Computed values

Cu2YAs2Te2O4 (I4/mmm, no. 139) by r2SCAN+D3(BJ) -> volume 16 Å³ per atom
hexagonal zirconium monoxide, at a pressure of 5 GPa by r2SCAN -> lattice constant a 5.244 Å, lattice constant c 3.174 Å, density 7.068 g/cm³, mean distance to the nearest neighbour 2.172 Å, shortest distance from Zr to its first shell of neighbours 2.135 Å, longest distance from Zr to its first shell of neighbours 2.246 Å
ZnCoSr2O2Se2 (P3m1, no. 156) by r2SCAN -> hole mass (harmonic mean over directions) 0.512 m_e, largest spin moment on one atom 2.475 μB
ordered PtCoSi0.75Ge0.25 (Pm, no. 6) by HSE06 -> calculated band gap 0.0 eV